Simulation summary

| formula | symmetry | case | method | remark | result |
|---|---|---|---|---|---|
| cubic Cu (copper) | No. 225 | kink in the B step (close-packed, with a triangular microfacet) on the (111) surface, non-reconstructed (9 11 5) vicinal model, 6.3 Å between kinks, 7.3 Å terraces, Cu site with CN = 6 for r_cut = 3.03 Å | DFT-PBEsol | - | outward displacement from the bulk site (normal to the vicinal surface) -0.16 Å; mean change in its bond lengths from the bulk -2.8 %; centre of its occupied d states (relative to the Fermi level) -2.33 eV |
| Si2H6 adsorbed on Si0.5Ge0.5(100)-(2×1), with one H on each dimer atom | - | coverage 0.82 per nm², intact | rev-vdW-DF2//r2SCAN+rVV10 | not checked against measurements; one random arrangement of the alloy | adsorption energy (negative if bound) -0.35 eV |
| reaction of HF with SiHF2(OH) in water to give SiF3(OH) and H2 | - | 1 M in pure H2O, no dissociation, no explicit solvent waters | PBE0-D3(BJ)/SMD//B3LYP-D4 | checked against only a few measurements; the continuum hydrates HF too weakly | Gibbs energy of reaction at 25 °C -98.9 kJ/mol |
| 4H-silicon carbide | - | F-on-C substitution next to F at an interstitial site, ground-state configuration in each charge state | DFT-r2SCAN | not checked against measurements | lowest principal value of the elastic dipole (positive if it expands the crystal) (charge +1, Fermi level at the valence band top) 10.7 eV; middle principal value of the elastic dipole (positive if it expands the crystal) (charge +1, Fermi level at the valence band top) 13.5 eV; highest principal value of the elastic dipole (positive if it expands the crystal) (charge +1, Fermi level at the valence band top) 23.4 eV |
| monoclinic zirconia | No. 14 | Sb-on-Zr substitution, ground-state configuration in each charge state | DFT-HSE06 | not checked against measurements | relaxation volume (charge -1, Fermi level at the valence band top) 9.5 Å³; relaxation volume (charge -1, Fermi level at the conduction band bottom) 10.0 Å³; slope of the formation energy with tensile biaxial strain in the (001) plane (charge -1, Fermi level at the valence band top) -171 meV/%; slope of the formation energy with tensile strain under uniaxial stress along [100] (charge -1, Fermi level at the valence band top) -89 meV/% |
| CCN(a) → C2(a) + N(a) on the Ru(0001) facet | - | - | optB88-vdW//rev-vdW-DF2 | not checked against measurements | reaction energy (each species adsorbed separately) -0.75 eV |
| substrate-free HfO2 film with a thickness of 6 cation layers, cut parallel to the (001) plane of the polar Pca21 crystal | - | 2 extra F⁻ on the positive face and 2 F in place of O on the negative per 26 Å² cell, polar c-axis, faces named by the as-cut polarization direction | HSE06 on r2SCAN+rVV10 geometries | not checked against measurements | energy of the crystal that it was cut from relative to the bulk monoclinic (P21/c) phase 72.4 meV per cation |
| intact O2 molecule in the interstitial space of amorphous In–Ga–Zn oxide (In/Ga/Zn = 1/2/1) | - | - | DFT-r2SCAN | a learned potential made the glass; not checked against measurements, and a related check on crystals missed | standard deviation over sites beside voids of the effective correlation energy U 0.37 eV |
| hexagonal VSi2 (vanadium disilicide) | No. 180 | H hopping between interstitial positions | DFT-r2SCAN | not checked against measurements | migration barrier for diffusion in three dimensions (without zero-point energy) 0.51 eV; migration barrier for diffusion in three dimensions (with zero-point energy) 0.50 eV |
| bond cleavage in Ta(NH2)Br5* yielding Ta(NH)Br5* + H* on ε-TaN(10-11) terminated by N atoms | - | - | harmonic transition-state theory on optB88-vdW//rev-vdW-DF2 | the same calculation in rev-vdW-DF2 missed its lab check on barriers; a lower path, on which other bonds change too, may exist; the barrier may be far too high, as the path may not begin at the reactant's lowest pose | log10 of the forward rate constant in s⁻¹ (200 °C) 4.5; log10 of the forward rate constant in s⁻¹ (300 °C) 5.7; log10 of the forward rate constant in s⁻¹ (400 °C) 6.6; log10 of the backward rate constant in s⁻¹ (300 °C, per site at unit coverages) -6.9 |
| perovskite compound BaTiO3 | - | (111) film clamped to the lattice of SrRuO3, space group R3m, pseudocubic axes a ≤ b ≤ c | PBEsol on r2SCAN+rVV10 geometries | this method missed its lab check | optical permittivity along a 6.21; optical permittivity along b 6.21; optical permittivity along c 6.23 |
| 3C-gallium phosphide | - | C-on-Ga substitution | DFT-r2SCAN | - | distance from the C atom to its nearest neighbour, P (charge +1) 2.00 Å; displacement of the C atom from the lattice site (charge +1) 0.02 Å; distance from the C atom to its nearest neighbour, P (charge 0) 1.87 Å; displacement of the C atom from the lattice site (charge 0) 0.43 Å; distance from the C atom to its nearest neighbour, P (charge -1) 1.82 Å; displacement of the C atom from the lattice site (charge -1) 0.87 Å |
| gaseous GeBr4⁻ | - | doublet, anion of: germanium tetrabromide | ωB97X-D3(BJ) | - | zero-point energy 0.077 eV; lowest harmonic wavenumber 32 cm-1; highest harmonic wavenumber 275 cm-1 |
| bare Ir(111) slab | - | F atom (bonded to C; one of 6 alike) of intact adsorbed hexafluoroacetylacetone (enol), surface coverage 0.98 nm⁻² | r2SCAN on r2SCAN+rVV10 geometries | - | Bader charge of F (ground state) -0.67 e; Bader charge of F (with the core hole, counting its charge) 0.05 e; adsorbate's gain of Bader electrons with the core hole (which overstates the charge transfer) 0.50; range of the initial-state F 1s shifts over the like atoms (highest less lowest) 0.63 eV |
| L12 ScIr3 | No. 221 | crystal structure from r2SCAN | r2SCAN + SOC | - | product ρλ of resistivity and mean free path (constant mean free path) 6.99 ×10⁻¹⁶ Ω m² |
| a free-standing (100) film of 5 cation layers cut from rutile (P42/mnm) GeO2 | - | bare | r2SCAN+rVV10 | not checked against measurements; the k-mesh can miss a band edge | electron affinity (from the bulk band edge, mean of both faces) 6.19 eV |
| the reaction SiHOCH(CH2N(CH3)2)(CH3)* → SiOCH(CH2N(CH3)2)(CH3)* + H* on Ni/Si-terminated NiSi(010) (axes b < a < c) | - | - | RPBE//rev-vdW-DF2 | the surface itself rearranges; the barrier may be too low, as DFT didn't follow the whole path | activation barrier from the adsorbed reactant 0.61 eV |
| gaseous MgI2⁻ | - | doublet, anion of: magnesium diiodide | ωB97X-D3(BJ) | - | Mg-I distance (center to ligand) 2.672 Å; I-Mg-I angle 115 degrees |
| sublimation reaction 2 WSF4(s) → W2F8S2(g) | - | chain structure, space group Pca21, 8 formula units per primitive cell | rev-vdW-DF2 | this method missed its lab check on differences between like compounds | change in zero-point energy on sublimation -1.3 kJ/mol |
| freestanding 2H-phase WSe2 monolayer with one W atom replaced by Nb under 4% in-plane biaxial tension | - | - | rev-vdW-DF2 | - | most stable charge with Fermi level in mid gap -1 e |
| aqueous-phase [Co(C2H3O3)(H2O)4]+ | - | octahedral, quartet, ligand bound by 1 alcohol OH and 1 carboxyl O, protonated at coordinated alcohol O; ligand, in any protonation state: glycolate | ωB97M-V/SMD//B3LYP-D4 with 12 explicit outer waters | - | total intrinsic atomic orbital charge on the outer waters 0.35 e |
| SrAuSi3 | I4mm | r2SCAN structure | DFT-r2SCAN | - | product ρλ of resistivity and mean free path (constant mean free path, along a) 13.7 ×10⁻¹⁶ Ω m²; product ρλ of resistivity and mean free path (constant mean free path, along c) 53.2 ×10⁻¹⁶ Ω m²; product ρλ of resistivity and mean free path (constant mean free path, from the conductivity's mean over directions) 18.2 ×10⁻¹⁶ Ω m² |
| SiCl2CH3(a) → SiClCH3(a) + Cl(a) on the Ni(111) facet | - | - | harmonic transition-state theory on RPBE//rev-vdW-DF2 | - | log10 of the forward rate constant in s⁻¹ (200 °C) 11.6; log10 of the forward rate constant in s⁻¹ (300 °C) 11.8; log10 of the forward rate constant in s⁻¹ (400 °C) 11.9; log10 of the backward rate constant in s⁻¹ (300 °C, per site at unit coverages) 7.8 |
| amorphous SiO2 with 4.1 OH per nm² | - | MoO2Cl2 adsorbed on a full inhibitor layer of ethanol (bound by EtOH + OH* → C2H5O* + H2O; 3.4 per nm²), less one molecule per cell,, 1.45 nm² cell | ωB97M-V//r2SCAN+rVV10 | not checked against measurements; one patch of a glass that a learned potential made; the slab has a lower form | molecular adsorption energy (negative if bound) -0.70 eV |
| TiO2 in non-crystalline form | - | one Ne atom, at the bottleneck of one simulation cell, within a ring of 5 Ti and 5 O, centered 1.64 Å from the nearest atom of the unperturbed glass, shortest contact Ne···O 2.23 Å | r2SCAN on r2SCAN+rVV10 geometries | not checked against measurements; a learned potential made the glass | barrier to permeation (highest point of the easiest path through the glass, relative to the free gas) 1.70 eV; barrier to diffusion (highest point of the easiest path through the glass, relative to the lowest site) 1.61 eV |
| non-crystalline Ga-Zn oxide of metal composition Ga:Zn = 1:5 | - | O atom (neighbours Ga at 1.84 Å (which has 3 O), Ga at 1.87 Å (4 O), Zn at 1.97 Å (4 O); 3.18 Å from the defect) at an O vacancy holding one H (charge 0; as H on metal; the missing O was bonded to 1 Ga and 2 Zn; nearest metals Zn at 1.8 Å, Zn at 2.1 Å, Zn at 2.7 Å, Zn at 2.8 Å and Ga at 2.8 Å) | LAK on r2SCAN geometries | not checked against measurements; a learned potential made the glass; the structure isn't a minimum in HSE06; this form is never the stable one in HSE06 | isotropic ¹⁷O hyperfine coupling -61.6 MHz; principal ¹⁷O hyperfine value (smallest in size) -45.5 MHz; principal ¹⁷O hyperfine value (middle in size) -45.8 MHz; principal ¹⁷O hyperfine value (largest in size) -93.3 MHz |
| sinoite (disilicon dinitride oxide) | - | Au-on-Si substitution | r2SCAN with HSE06 band edges | a charge may not be stable; the carriers may be the host's own | highest stable charge 2 e |
| SiF3/Mo(110) adsorption system | - | - | rev-vdW-DF2 | - | shortest bond from adsorbate F to surface Mo 2.43 Å; shortest bond from adsorbate Si to surface Mo 2.50 Å; longest F-Si bond length within the adsorbate 1.68 Å |
| CHC* dissociation into CH* and C* on the Al/Rh-terminated RhAl(110) surface | - | - | rev-vdW-DF2 | this method missed its lab check | activation barrier from the adsorbed reactant 2.18 eV |
| orthorhombic AuGa | No. 62 | r²SCAN meta-GGA geometry, axes labelled c, a, b from longest to shortest | r2SCAN + SOC + Boltzmann transport with a constant relaxation time | the same calculation in r2SCAN missed its lab check on Hall coefficients for a constant mean free path; so anisotropic that a polycrystal's value can lie far from the mean | ordinary weak-field Hall coefficient at 295 K (negative if electron-like) (field along a) 0.326 ×10⁻¹⁰ m³/C; ordinary weak-field Hall coefficient at 295 K (negative if electron-like) (field along b) -1.27 ×10⁻¹⁰ m³/C; ordinary weak-field Hall coefficient at 295 K (negative if electron-like) (field along c) -0.232 ×10⁻¹⁰ m³/C; ordinary weak-field Hall coefficient at 295 K (negative if electron-like) (averaged over directions) -0.393 ×10⁻¹⁰ m³/C |
| Pca2₁ HfO2 with 3.12% Cd on cation sites, compensated by vacancies on 1.56% of O sites | - | zero stress, single Hf31CdO63 SQS, homogeneous polarization switching via Pbcm, O ions crossing the cation planes | r2SCAN+rVV10 | - | mean travel of the anions relative to the cations 0.685 Å; effective charge of an anion over its travel -2.03 e |
| O2/graphene (one molecule, free-standing sheet, one C6 ring missing, 6 rim C replaced by O) | - | - | r2SCAN+rVV10 | r2SCAN+rVV10 missed its lab check on the few such cases measured; only a gas that has settled in a well meets a barrier | energy relative to the free gas (at the transition state for passing through) -0.063 eV |